DFT results

nonstoichiometric perovskite CaTiO3 missing 1 Ca and 1 O per 8-formula-unit supercell, unstressed, most stable arrangement identified, Pm space group, pseudo-cubic notation with a ≤ b ≤ c / DFT (LDA) (remark: not checked against measurements; functionals give different space groups; includes local shifts around the defects) / average polar displacement of Ti along a 0.029 Å / average polar shift of Ti in the b direction 0.094 Å / average polar displacement of Ti along c 0.000 Å
α-Al2O3, F_O, q = +1 / DFT-r2SCAN (remark: such values missed their lab check) / mean initial-state O 1s binding energy shift from the pristine crystal for 2 atoms at 2.6 Å from the defect centre, 3rd highest in value of 3 inequivalent sets there 0.48 eV / initial-state O 1s BE shift vs. pristine bulk (2-atom average, 2.6 Å from defect center, 2nd highest value of 3 site types there) 0.61 eV / initial-state O 1s core-level binding energy shift relative to pristine bulk, averaged over 2 atoms at 2.6 Å from the defect center (highest value among 3 inequivalent site types at that distance) 0.68 eV / initial-state chemical shift of the O 1s binding energy with respect to the defect-free host, averaged over 2 atoms located 2.7 Å from the center of the defect 0.51 eV / initial-state chemical shift of the O 1s binding energy with respect to the defect-free host, averaged over 3 atoms located 2.8 Å from the center of the defect 0.43 eV
monoclinic O2Zr, migration of the Na interstitial, path: the lowest for long-range travel within one plane, charge +1 / DFT-PBEsol (remark: a rival form or path lies close; not checked against measurements) / lowest principal component of the activation elastic dipole tensor, transition state minus the orientation average of the ground state (positive if the crystal expands) -3.1 eV / middle eigenvalue of ΔP = P_saddle − ⟨P_ground state⟩, with ⟨ ⟩ the average over orientations (positive for lattice expansion) 12.5 eV / max. principal value of the migration dipole tensor, transition state minus orientational average of the ground state (> 0 for expansion) 16.5 eV
loss of one H atom from adsorbed SiH4 to the Mo(110) surface, leaving SiH3* and H*, at a bromine precoverage of 3.6 atoms per nm², cell cross-section 1.12 nm^2 / harmonic transition-state theory on optB88-vdW//rev-vdW-DF2 (remark: the same calculation in rev-vdW-DF2 missed its lab check on clean surfaces' barriers) / log10 γ (reaction probability per gas-phase collision with the surface, no blocking by the layer, 300 °C) 0.0